Computed values

bare W(110) versus amorphous Si3N4 with 4.3 NH2 and 4.3 NH per nm², initial uptake of tetrakis(dimethylamido)hafnium after the inhibitor bis(dimethylamino)dimethylsilane (100 Pa; a full layer wherever it stays), p_precursor = 10 Pa / transition-state theory on optB88-vdW//r2SCAN+rVV10 (no better than guessing on published processes) (remark: r2SCAN+rVV10 missed its lab check on sticking probabilities; first steps on ideal surfaces, not a film's selectivity; one patch of a glass that a learned potential made; the slab has a lower form; this approach missed its lab check on selectivity; uptake on W(110) may be too high) / log10 of the uptake rate on W(110) over that on Si3N4 (150 °C): -19.2 / log10 of the uptake rate on W(110) over that on Si3N4 (250 °C): -15.9 / log10 of the uptake rate on W(110) over that on Si3N4 (350 °C): -13.3
non-crystalline InGaZnO4, O atom (neighbours Zn at 2.02 Å (which has 4 O), In at 2.05 Å (5 O), In at 2.25 Å (5 O), In at 2.34 Å (6 O)), no defects, quench #5, broadening = 1 eV, energy calibrated to expt. ZnO peak / r2SCAN with a full core hole (remark: such values missed their lab check; a learned potential made the glass) / onset of the O K-edge absorption (where the cross-section reaches 0.25 Mb): 531.71 eV / centroid of the O K-edge absorption (over 528 to 548 eV): 538.17 eV / peak energy of the O K-edge absorption (1st of 4 peaks): 533.2 eV / peak energy of the O K-edge absorption (2nd of 4 peaks): 537.1 eV / peak energy of the O K-edge absorption (3rd of 4 peaks): 539.7 eV / peak energy of the O K-edge absorption (4th of 4 peaks): 542.7 eV
N vacancy near the pseudomorphic Al0.25Ga0.75N/GaN(0001) interface, in Al0.25Ga0.75N, 1.0 Å from interface 1 (GaN (0001), Ga face, against Al0.25Ga0.75N), 4 Ga neighbours / HSE06 (remark: one site in one model; this method missed its lab check) / isotropic Ga-69 hyperfine coupling of the atom with the most spin (charge state +2): 64.5 MHz
amorphous HfO2 bearing 6.7 fluorine atoms per square nanometer, C atom (bonded to 3 H and Si; one of 3 alike) of intact adsorbed SiMe3(NMe2), coverage = 0.84/nm2 / PBEsol ΔSCF on r2SCAN+rVV10 geometries (remark: not checked against measurements; one small patch, and a learned potential made the glass; the surface is metastable, as it has a lower form) / core-level C 1s binding-energy shift (relative to C bonded to 3 H and Si in gaseous SiMe3(NMe2)): 0.48 eV
a-SiO2/a-InGaZnO4 stack (model 2), O vacancy (charge +2; 4.4 Å into the amorphous SiO2 from the interface; nearest its centre are O at 1.7 Å, Si at 2.1 Å and O at 2.7 Å) in a stack / PBEsol on HSE06 geometries (remark: atoms' shifts narrowly missed their lab check; one small model of the interface; not converged with the cell's size) / initial-state O 1s binding-energy shift caused by the defect (one atom 1.7 Å from the defect's centre): 2.73 eV / initial-state Si 2p binding-energy shift caused by the defect (one atom 2.1 Å from the defect's centre): 2.33 eV / initial-state O 1s binding-energy shift caused by the defect (one atom 2.7 Å from the defect's centre, the lower in value of 2 sorts there): 1.88 eV / initial-state O 1s binding-energy shift caused by the defect (one atom 2.7 Å from the defect's centre, the higher in value of 2 sorts there): 2.11 eV / initial-state Si 2p binding-energy shift caused by the defect (one atom 2.9 Å from the defect's centre, the lower in value of 2 sorts there): 2.35 eV / initial-state Si 2p binding-energy shift caused by the defect (one atom 2.9 Å from the defect's centre, the higher in value of 2 sorts there): 2.43 eV
gaseous TaOCl3, name: trichlorooxotantalum / ωB97M-V//ωB97X-D3(BJ) (remark: not checked against measurements) / vertical ionization energy: 11.97 eV / adiabatic ionization energy: 11.36 eV / vertical electron affinity: 1.30 eV / adiabatic electron affinity: 1.69 eV / anion vertical detachment energy: 2.29 eV
Gd-doped tetragonal (P42/nmc) ZrO2 with Gd on 18.8% of cation sites and compensating vacancies on 4.69% of O sites, 0 GPa, Zr26Gd6O61 quasirandom supercell, single configuration / r2SCAN (remark: not checked against measurements; the tetragonal cell has distorted in this method; nearer to cubic than to tetragonal) / shortest edge of the pseudocubic cell: 5.172 Å / middle edge of the pseudocubic cell: 5.180 Å / longest edge of the pseudocubic cell: 5.181 Å
alpha-quartz O2Si [P3221, #154], Os replacing Si (Os_Si), μ_tot(q = 0) = 2 μB, μ_tot(q = -1) = 3 μB, q = 0 in a metastable atomic configuration / r2SCAN / mass-weighted displacement ΔQ between the charge states (0/-1): 3.49 amu^½ Å / largest displacement of an atom between the charge states (0/-1): 0.35 Å
gas-phase oxidative addition Ru(CH3)Cp(CO) + SiH4 → RuH(SiH3)(CH3)Cp(CO) / r2SCAN-D4//ωB97X-D3(BJ) (remark: the same calculation in ωB97M-V missed its lab check on transition metals' reaction enthalpies; the bond is only partly broken in the product) / reaction enthalpy at 298 K: -158.5 kJ/mol
gaseous SOCl, name: chlorooxosulfur / CCSD(T)//ωB97X-D3(BJ) (remark: a ground state's spin is unsure) / adiabatic electron affinity: 1.86 eV
Al2O3 [R-3c, #167], corundum-type, isotropic in-plane tensile strain in (11-20), zero stress normal to the plane / r2SCAN / strain normal to the plane (at 0.8% biaxial strain): -0.4 % / strain normal to the plane (at 2% biaxial strain): -1.1 % / strain normal to the plane (at 4% biaxial strain): -2.2 % / strain normal to the plane (at 6% biaxial strain): -3.3 % / strain normal to the plane (at 8% biaxial strain): -4.5 %
a regular Hf-O bond near the interface of amorphous HfO2 on amorphous InGaZnO4, 2.3 Å into the amorphous HfO2 from interface 1, total charge 0, reaction: Hf-O + H2 → Hf-H + H-O / r2SCAN+rVV10 (remark: one path at one site in one model; not checked against measurements) / energy of the initial state relative to the neutral site alone and H2 in the gas: 1.18 eV / energy of the transition state relative to the neutral site alone and H2 in the gas: 1.55 eV / energy of the final state relative to the neutral site alone and H2 in the gas: 1.21 eV